Computed values

Calculations on the reaction O-Hf(MeCp)2(OMe)* → O-HfH(MeCp)2* + H2C=O (β-hydride elimination; following O-H* + Hf(MeCp)2Me(OMe) → O-Hf(MeCp)2(OMe)* + CH4; the grafted Hf is bonded to one O of the surface) on SiO2(101) surface (α-cristobalite) bearing 4.9 OH/nm² as single silanols (slab model with a 1.63 nm² lateral cell) with r²SCAN+rVV10 (remark: not checked against measurements) yield a reaction energy including product desorption of 2.66 eV, an energy change of reaction up to the adsorbed products of 2.41 eV and an energy cost of desorbing the gaseous product from the surface of 0.25 eV.

Calculations on the reaction Si-O + HF → Si-F + H-O of one molecule with one Si-O bond in a-MgSiO3 (for one 1.65 Å Si–O bond chosen for a low-energy transition state, attacked Si bonded to 4 O, leaving O bonded to 1 Si and 2 Mg at 93° and 113° to that bond) with r²SCAN+rVV10 (remark: this method missed its lab check on reaction energies; a learned potential made the glass; other bonds change too; the search is unsure in glasses with a metal; the molecule splits at another bond first) yield a ΔE_rxn (vs. free molecule + empty glass, negative = favourable) of -0.85 eV.

Calculations on the reaction MoOBr2* → MoBr2* + O* on Mo(111) with r²SCAN+rVV10//rev-vdW-DF2 (remark: this method puts whole depositions too far uphill) yield a reaction energy relative to isolated adsorbed species, without coadsorbate interactions of -0.01 eV.

With RPBE//rev-vdW-DF2, we obtain for the surface reaction Si3H8(ads) + Cl(ads) → SiH3SiH2SiH2(ads) + HCl(ads) on Ni-terminated δ-Ni2Si(100) in the b < a < c setting (remark: not checked against measurements; an adsorbate has partly split) a reaction energy relative to isolated adsorbed species, without coadsorbate interactions of 0.29 eV.

With rev-vdW-DF2, we obtain for Al(CH3)F2* dissociation to Al(CH3)F* + F* at the (211) surface of rhodium (remark: this method puts whole depositions too far uphill) a reaction energy relative to isolated adsorbed species, without coadsorbate interactions of 0.72 eV.

Calculations on the reaction AlMe2(OiPr) → AlC4H10O* + CH3* (AlMe2(OiPr) = isopropoxodimethylaluminium) at a full inhibitor layer of bis(dimethylamino)dimethylsilane (bound by SiMe2(NMe2)2 → SiC4H12N* + C2H6N*; 1.3 per nm²) on clean (110) surface of tungsten (1.48 nm² of surface per supercell) with rev-vdW-DF2//r²SCAN+rVV10 (remark: not checked against measurements) yield an energy change of reaction from isolated reactants to adsorbed products of -0.80 eV.

Calculations on the reaction Ru(Me-amd)* + H* → Ru* + HMe-amd* on Al-terminated RuAl(100) (HMe-amd: N,N'-dimethylacetamidine, Me-amd: N,N'-dimethylacetamidinate) with RPBE//rev-vdW-DF2 (remark: this method puts whole depositions too far uphill) yield a reaction energy relative to isolated adsorbed species, without coadsorbate interactions of -0.18 eV.

With RPBE//rev-vdW-DF2, we obtain for the dissociation step Mo(HF)NF(ad) → MoNF(ad) + HF(ad) on β-Mo2N(001) with mixed Mo/N termination (remark: this method puts whole depositions too far uphill) a reaction energy relative to isolated adsorbed species, without coadsorbate interactions of -0.39 eV.

With r²SCAN+rVV10//rev-vdW-DF2, we obtain for dissociation of adsorbed CH2CNH into CH2CN* and H* on Si-terminated CoSi2(111) (remark: not checked against measurements) a reaction energy relative to isolated adsorbed species, without coadsorbate interactions of 0.51 eV.

With r²SCAN+rVV10, we obtain for the reaction H(g) + H* → H2(g) (abstraction by a radical) at a surface In atom on InN(0001):H (H coverage of 3/4 monolayer, surface supercell of 1.30 nm²) (remark: not checked against measurements) an energy change on going from the separated reactants to the separated products of -2.14 eV, an E(adsorbed products) − E(separated reactants), before desorption of -2.30 eV and an energy cost of desorbing the gaseous product from the surface of 0.16 eV.

Calculations on loss of one Br atom from adsorbed CH3Br to the surface, forming CH3* and Br*, on Si-terminated WSi2(112) in the tetragonal phase with RPBE//rev-vdW-DF2 (remark: not checked against measurements) yield a reaction energy relative to isolated adsorbed species, without coadsorbate interactions of -2.38 eV.

Calculations on the reaction thiophene → C4H4S* (with its ring open) on clean (111) surface of copper (0.88 nm² of surface per supercell) with rev-vdW-DF2//r²SCAN+rVV10 (remark: not checked against measurements) yield an energy change of reaction from isolated reactants to adsorbed products of -0.33 eV.

Calculations on the reaction N(CH3)2* + N2H4* → HN(CH3)2* + NH2NH* on N-terminated ε-TaN(10-11) with rev-vdW-DF2 (remark: not checked against measurements) yield a reaction energy relative to isolated adsorbed species, without coadsorbate interactions of -0.60 eV.

Calculations on the reaction N-H* + HfCp2Cl2 → N-Hf(C5H5)Cl2* + CpH (with that N pulled off the surface, so that the unit has no bond to the surface; HfCp2Cl2 = dichlorobis(cyclopentadienyl)hafnium) on AlN(0001), with NH2 on three in four of the top Al atoms and NH3 on the rest (1.00 nm² cell) with ωB97M-V//r²SCAN+rVV10 (remark: not checked against measurements; a product has no bond to the surface, and might desorb; the polar slab has an unscreened field) yield an energy change of reaction from isolated reactants to adsorbed products of 1.44 eV, a ΔEr for non-interacting reactants going to non-interacting products of 1.91 eV and a reaction energy for desorption of the gaseous product of 0.46 eV.

Calculations on the reaction Si-O + NH3 → Si-NH2 + H-O of one molecule with one Si-O bond in amorphous SiOCN with 11 at.% H (Si40O40N18C10H14 model) (one typical site, d(Si–O) = 1.63 Å, ∠Si–O–Si = 114°, attacked Si coordination 1 O + 2 N + 1 C, leaving O coordination 2 Si) with PBE0-D3(BJ) on r²SCAN+rVV10 geometries (remark: the same calculation in r2SCAN+rVV10 missed its lab check on reaction energies; the glass is a bond-switching model) yield a ΔE_rxn (vs. free molecule + empty glass, negative = favourable) of 1.71 eV.

Calculations on the reaction Si-O + NH3 → Si-NH2 + H-O of one molecule with one Si-O bond in Si28B6P4O75 model of BPSG with three B and two P for every 14 Si (site selected as typical, Si–O distance 1.64 Å, first shell of 4 O for the attacked Si and 2 Si for the leaving O, Si–O–Si = 128°) with r²SCAN+rVV10 (remark: this method missed its lab check on reaction energies; the glass is a bond-switching model) yield a ΔE_rxn (vs. free molecule + empty glass, negative = favourable) of 0.71 eV.